DFT results

Crystal, Theory, Work of separation [J/m^2], Minimum interfacial distance [Å], Interface dipole [eV]
"Si(110) (Fd-3m) with a K2PtS2(013) (Immm) overlayer, fit 3", r2SCAN+rVV10, 1.00, 2.25, -2.37